At the r2SCAN+rVV10 level, a free-standing (101) film of 6 cation layers cut from tetragonal (P42/nmc) HfO2 (indexed on a 3.6 × 3.6 × 5.2 Å cell, bare, doped with 1 Zr for Hf per 45 Å² cell, dopants in the outermost cation layer) (remark: not checked against measurements; the doped film is only metastable) shows a solution energy (taking up monoclinic ZrO2 and giving off monoclinic HfO2) of -0.192 eV per Zr and an E_vac offset change vs. undoped film (dopant-side face − far face) of -0.03 eV.